| Crystal | Symmetry | System | Theory | Remark | Result |
|---|---|---|---|---|---|
| HfBr₄ adsorbate on non-crystalline SiO₂ with an areal density of 4.1 Si-CH₃ groups per nm² | - | 0.69 intact molecules per nm² | r2SCAN+rVV10 | not checked against measurements; one small patch, and a learned potential made the glass | adsorption energy (negative if bound) -0.89 eV |
| amorphous Si3N4 with 4.3 NH2 and 4.3 NH per nm² | - | MoCl5 adsorbed on a full inhibitor layer of CF3COOH (bound by CF3COOH + NH2* → C2O2F3* + NH3; 3.4 per nm²), less one molecule per cell,, 1.16 nm² cell | transition-state theory on rev-vdW-DF2//r2SCAN+rVV10 | not checked against measurements; one patch of a glass that a learned potential made; the slab has a lower form; with estimated vibrations | Arrhenius activation energy of molecular desorption (400 °C) 0.87 eV; log10 of the rate constant of molecular desorption in s⁻¹ (250 °C) 9.6; log10 of the rate constant of molecular desorption in s⁻¹ (400 °C) 11.5; log10 of the rate constant of molecular desorption in s⁻¹ (550 °C) 12.7 |
| GaInO₄Zn | R3m | B incorporated on the Ga sublattice | DD-RSH-CAM | - | zero phonon line (electron capture at charge +1) 2.02 eV; relaxation energy (electron capture at charge +1) 1.25 eV; mean phonon energy (electron capture at charge +1) 47 meV; lower bound on the Huang Rhys factor (electron capture at charge +1) 26.4; classical barrier to nonradiative capture (electron capture at charge +1) 0.12 eV; emission peak if radiative (electron capture at charge +1) 0.77 eV |
| the reactant complex of the gas-phase ligand exchange Ru(C2H5)Cp(CO)2 + AlCl3 → Ru(C2H5)Cl(CO)2 + AlCpCl2 | - | singlet | ωB97X-D3(BJ) | - | Ru-C distance (bond that the reaction breaks) 2.23 Å; Ru-C Mayer bond order (bond that the reaction breaks) 2.06; Al-Cl distance (bond that the reaction breaks) 2.12 Å; Al-Cl Mayer bond order (bond that the reaction breaks) 1.11; Ru-Cl distance (bond that the reaction forms) 4.48 Å; Ru-Cl Mayer bond order (bond that the reaction forms) 0.00 |
| fragmentation of adsorbed Mo(C₆H₆) into one Mo adatom and adsorbed C₆H₆ on Mo(110) already carrying 10.7 O adatoms per square nanometer | - | surface cell area 1.12 nm² | optB88-vdW//rev-vdW-DF2 | the same calculation in rev-vdW-DF2 missed its lab check on clean surfaces' barriers; the layer has a lower arrangement that the search missed; only an estimate, as no saddle converged | activation barrier from the adsorbed reactant 2.03 eV |
| H-passivated Si(110) with a single H bonded to every outermost Si atom | - | reaction B2H6 → B2H5* + H* (opening one of the surface's Si-Si bonds), 1.25 nm² supercell | ωB97M-V//r2SCAN+rVV10 | not checked against measurements | reaction energy (from the separated reactants to the adsorbed products) 0.48 eV |
| a-HfO₂ slab with 6.7 surface OH per nm² | - | reaction [C6H6N]* + Hf(MeCp)2Me2 → Me* + [C6H6N]Hf(MeCp)2Me (Hf(MeCp)2Me2 = dimethylbis(methylcyclopentadienyl)hafnium) at a full inhibitor layer of aniline (bound by aniline + OH* → C6H6N* + H2O; 4.2 per nm²), less one molecule per cell,, cell footprint 1.19 nm², gas pressure set to 10 Pa | transition-state theory on ωB97M-V//r2SCAN+rVV10 | not checked against measurements; one patch of a glass that a learned potential made; with estimated vibrations | Arrhenius activation energy of desorption of the gaseous product (250 °C) 1.28 eV; log10 of the rate constant of desorption of the gaseous product in s⁻¹ (250 °C) 7.5 |
| the reaction Ti(NH3)I2* → Ti(NH3)I* + I* on N/Ti-terminated TiN(100) | - | - | optB88-vdW//rev-vdW-DF2 | the same calculation in rev-vdW-DF2 missed its lab check; the top lies below the separated reactants or products | activation barrier from the adsorbed reactant 0.60 eV |